With PBEsol on HSE06 geometries, we obtain for an oxygen vacancy defect in monoclinic O<sub>2</sub>Zr (charge -1, spin 1/2, on the O site with 4 Zr at a mean 2.21 Å, about C1 symmetry, nucleus: Zr with 7 O at 2.05 to 2.29 Å, 5.81 Å from the atom with the most spin) (remark: hardly checked against measurements for such a metal; the orbital term is left out, and may be large; the isotropic part lacks core polarization) an anisotropic component (A∥ − A<sub>iso</sub>)/2 of the ⁹¹Zr hyperfine tensor of 0.84 MHz.